Calculated properties

| Compound | Symmetry | Case | Functional | Result |
|---|---|---|---|---|
| Ge4Se3S | P-1 | arsenic-for-germanium substitution (AsGe), site 2i at 0.24 0.87 0.38 | r²SCAN+rVV10 with HSE06 band edges | zero-phonon line for electron capture in charge state 0 0.73 eV; Franck-Condon shift dFC for capture of an electron by a center of charge 0 0.59 eV; ⟨ħω⟩ (e⁻ capture, initial q = 0) 10 meV; lower bound on the HR factor for electron capture at charge 0 56.1; classical ΔEb for nonradiative electron capture at charge 0 0.01 eV |
| WLa6O12 | R-3 | nitrogen-for-oxygen substitution (NO), site 18f at 0.04 0.86 0.89 | r²SCAN with HSE06 band edges | zero-phonon line for electron capture in charge state 0 3.32 eV; Franck-Condon shift dFC for capture of an electron by a center of charge 0 1.52 eV; ⟨ħω⟩ (e⁻ capture, initial q = 0) 47 meV; lower bound on the HR factor for electron capture at charge 0 32.5; classical ΔEb for nonradiative electron capture at charge 0 0.53 eV; luminescence peak if a centre of charge 0 captures an electron radiatively 1.80 eV |
| half-Heusler ScPtSb | F-43m | O on Sb's site | r²SCAN with HSE06 band edges | zero-phonon line for electron capture in charge state -1 0.53 eV; Franck-Condon shift dFC for capture of an electron by a center of charge -1 0.11 eV; ⟨ħω⟩ (e⁻ capture, initial q = -1) 35 meV; lower bound on the HR factor for electron capture at charge -1 3.1; classical ΔEb for nonradiative electron capture at charge -1 0.40 eV; luminescence peak if a centre of charge -1 captures an electron radiatively 0.42 eV |
| Cu2SrO2 | I4_1/amd | hydrogen interstitial (H_i) | r²SCAN with HSE06 band edges | zero-phonon line (ZPL) for hole capture at q = 0 1.83 eV; relaxation energy E_rel (hole capture, initial charge 0) 0.93 eV; emission peak energy for radiative hole capture in charge state 0 0.89 eV; full width at half maximum of the emission band at 300 K for hole capture at charge 0 0.56 eV |